Calculated properties

With DFT-HSE06, we obtain for hetaerolite (zinc manganite) a calculated band gap of 3.09 eV. Experiment gives it a band gap of 1.7 eV (spinel, p-type).

With HSE06 with spin-orbit coupling, we obtain for K₂MgTe₂ [Ibam] a calculated band gap of 3.16 eV.

Calculations on SrPtIn [Pnma] with the Boltzmann equation for a metal (on r2SCAN's electron-phonon coupling, with PBEsol's spin-orbit correction) yield an electron λ_mfp (300 K, r2SCAN, any SOC correction applied) of 7.3 nm, a resistivity due to phonon scattering at room temperature, calculated with the r2SCAN functional and any correction for spin-orbit interaction of 30.96 μΩ·cm, a r2SCAN square-wire resistivity ρ (w = 8 nm, T = 300 K, any SOC correction included) of 29.8 μΩ·cm, an electron mean free time in the Drude model at room temperature of 12.6 fs, a ratio of worst-direction to best-direction resistivity in r2SCAN, after any SOC correction of 2.33 and an electrical resistivity due to phonon scattering at room temperature in the direction of highest conductivity (r²SCAN plus any spin-orbit coupling correction) of 19.61 μΩ·cm.

With DFT-r2SCAN, we obtain for Li4ZnGa [Cmcm] a heat of formation of -0.21 eV/atom.

With DFT-r2SCAN, we obtain for BaBS₃ [P1] a net magnetic moment μ of 0.00 μB/atom.

With Boltzmann equation in r2SCAN+rVV10, we obtain for AgIn₃As₂Se₂ [P4̄m2] (remark: without scattering by electrons) a ratio of largest to smallest principal lattice thermal conductivity at room temperature from the phonon Boltzmann equation at the r²SCAN level of 2.71, a κ_lat along the lowest-conductivity axis (T = 300 K, BTE, r²SCAN) of 0.77 W m-1 K-1 and a κ_l,avg (300 K, phonon BTE, r2SCAN) of 1.66 W m-1 K-1.

Calculations on La₃InTe₆ [Cmc2₁] with DFT-r2SCAN yield a net magnetic moment μ of 0.00 μB/atom.

Calculations on RbSc(SeO₃)₂ [P6₃mc] with Boltzmann equation in r2SCAN yield an average phonon broadening relative to mode frequency at room temperature from the BTE with the r2SCAN functional of 12.52 %.

With DFT-HSE06, we obtain for ZnSiAsP [I212121] a calculated min. direct gap of 1.86 eV and a calculated E_gap with SO coupling of 1.77 eV.

With DFT-r2SCAN, we obtain for calcium ferrite-type MgAl2O4 [Pnma] a r2SCAN-BTE κ_l ∥ a at room temperature of 5.95 W m-1 K-1, a b-axis lattice thermal conductivity at room temperature from the Boltzmann transport equation with r2SCAN of 16.11 W m-1 K-1, a r2SCAN BTE lattice thermal conductivity along c at room temperature of 6.24 W m-1 K-1, a phonon mean free path at 50% cumulative lattice thermal conductivity at room temperature (BTE, r2SCAN) of 10.2 nm, a r2SCAN-BTE orientationally averaged lattice thermal conductivity at room temperature in the isotopically pure limit of 9.53 W m-1 K-1 and a r2SCAN BTE 4ph share of heat-carrying phonon scattering at room temperature of 11.6 %. In experiments on MgAl2O4 (Fd-3m), the thermal conductivity is 15 W/(m K) (ceramic). In experiments on MgAl2O4 (spinel, Fd-3m), the thermal conductivity is 15.1 W/(m K) (ceramic).

Calculations on Fe₂P₂O₇ (iron(II) pyrophosphate) [P1̄] with r2SCAN+U yield a G-modulus of 51 GPa and a Young's modulus of elasticity of 133 GPa.

Calculations on the (011̄2) surface of Al₂Hf₅N₃ [R3̄m] with DFT-r2SCAN yield a workfunction of 3.52 eV.

With DFT-r2SCAN, we obtain for Al₃AsSe₃ [Cm] (temperature: 300, grain: 1) a κ_L along the highest-κ direction at room temperature (r2SCAN, BTE) of 17.04 W m-1 K-1, a r2SCAN-BTE orientationally averaged lattice thermal conductivity at room temperature in the isotopically pure limit of 12.02 W m-1 K-1, a r2SCAN BTE 4ph share of heat-carrying phonon scattering at room temperature of 13.1 %, a phonon mean free path at 50% cumulative lattice thermal conductivity at room temperature (BTE, r2SCAN) of 73.0 nm, a r2SCAN-BTE κ_l ∥ a at room temperature of 9.22 W m-1 K-1 and a b-axis lattice thermal conductivity at room temperature from the Boltzmann transport equation with r2SCAN of 17.04 W m-1 K-1.

Calculations on YMoN₃ [Pna2₁] with r2SCAN+rVV10, averaged at 300 K yield an average hole effective mass of 2.26 m_e.

Calculations on Mg₂Pt [I4/mcm] with DFT-r2SCAN yield a bulk modulus of 76 GPa.

Calculations on Ga₂GeO₅ [Pnnm] (temperature: 300) with DFT-HSE06 yield a lattice thermal conductivity (LTC) along the highest-LTC direction, HSE06-BTE, 300 K of 5.41 W m-1 K-1, an orientation-averaged phonon thermal conductivity at room temperature excluding phonon-isotope scattering (BTE with the HSE06 hybrid functional) of 4.33 W m-1 K-1, a τ_4ph⁻¹/τ_tot⁻¹ for heat-carrying phonons at room temperature (HSE06, Boltzmann equation) of 13.0 %, a Λ at κ_cum/κ_L = 0.5 (HSE06 phonon BTE, 300 K) of 35.8 nm, an a-axis lattice thermal conductivity at room temperature (BTE, HSE06) of 3.13 W m-1 K-1 and a κ_L along b at room temperature (BTE, HSE06) of 4.33 W m-1 K-1.